First-principles data

Si diffusion along the Σ5 (001) twist grain boundary in bcc W by RPBE (remark: the same calculation in r2SCAN missed its lab check) => migration barrier of the Si interstitial or interstitialcy (along [310]) 1.73 eV, migration barrier of the Si interstitial or interstitialcy (along [-130]) 1.73 eV